Calculated properties

r2SCAN+U predicts that Ti₉O₁₁ in P1 has an E_f of -2.81 eV/atom. r²SCAN predicts that Ca₂BaBN₃ in P4/mmm has an E_f of -1.01 eV/atom. r²SCAN gives SrEuHf2O6 in Cmmm an E_f of -3.61 eV/atom. r2SCAN+rVV10 gives Ni₄Fe₃V in Fmmm an E_f of -0.11 eV/atom. r²SCAN gives GaGd₃O₆ in Cmc2₁ an E_f of -3.35 eV/atom. r2SCAN+U predicts that MoZnSr₂O₆ in P2₁/c has an E_f of -2.57 eV/atom. r²SCAN gives Be3N2 in P63/mmc an E_f of -1.19 eV/atom. Experimentally, it has a formation enthalpy of -136.5 kcal/mol (β, hexagonal, 298 K). r2SCAN+U gives MnCuF₄ in C2/m an E_f of -2.41 eV/atom. r²SCAN predicts that RhVTi in I4mm has an E_f of -0.49 eV/atom. r2SCAN+rVV10 gives HgAu₂C₄N₄ in C2/m an E_f of 0.50 eV/atom. rev-vdW-DF2 predicts that Tl2SnAs2S6 in P-3 has an E_f of -0.35 eV/atom. r²SCAN predicts that Ta₂Hf₃Ca₂O₁₃ in P1 has an E_f of -3.49 eV/atom. r2SCAN+rVV10 gives LiKP₂S₆ in P1 an E_f of -0.74 eV/atom. r²SCAN predicts that LaTiGe in P4/nmm has an E_f of -0.72 eV/atom. r²SCAN gives InKCs₂P₂ in Ibam an E_f of -0.56 eV/atom. optB86b-vdW gives LiOH in P3112 an E_f of -1.53 eV/atom. Experiment gives LiOH (tetragonal, P4/nmm) a formation enthalpy of -484.9 kJ/mol (298 K). r²SCAN gives HfCuKTe₃ in P2₁/m an E_f of -0.92 eV/atom. r²SCAN predicts that silver(I,III) oxide in P6₂22 (treated as non-magnetic) has an E_f of -0.13 eV/atom. As measured, Ag2O2 (P21/c) has a formation enthalpy of -24.3 kJ/mol (single crystal, 298 K). r2SCAN+rVV10 gives manganese oxyhydroxide in P2₁ an E_f of -1.71 eV/atom. Measurements on MnO(OH) (monoclinic, P21/c) find a formation enthalpy of -577 kJ/mol (298 K). r2SCAN+rVV10 gives AlAcCl₆ in Cc an E_f of -2.30 eV/atom. r²SCAN predicts that NbTaO₄I₂ in P2₁/m has an E_f of -2.28 eV/atom. r2SCAN+U gives RbFeTiO4 in P321 an E_f of -2.42 eV/atom. r²SCAN predicts that B20 PtAl in P213 has an E_f of -1.11 eV/atom. Experimentally, PtAl (P213) has a formation enthalpy of -47.95 kcal/mol, or -1.04 eV/atom (298 K). r²SCAN predicts that SrGa2Te4 in I422 has an E_f of -0.88 eV/atom. PBE gives P2O5 in I213 an E_f of -1.91 eV/atom. In the lab, P4O10 (phase not stated) shows a formation enthalpy of -2940 kJ/mol (298 K, relative to red phosphorus). r²SCAN gives Be₂Zr₃C₃ in R3m an E_f of -0.74 eV/atom. r2SCAN+U gives Mn₁₁O₁₆ in P2 an E_f of -1.96 eV/atom. LAK predicts that Li₂KP in Pmmn has an E_f of -0.65 eV/atom. r2SCAN+rVV10 gives GaAgP₂Se₆ in P-31c an E_f of -0.27 eV/atom. r²SCAN predicts that La-123 (La-123) has an E_f of -2.03 eV/atom. PBE gives TiCoGa in Pnma an E_f of -0.44 eV/atom. PBE predicts that silver hexafluoroantimonate in Fm-3m has an E_f of -2.01 eV/atom.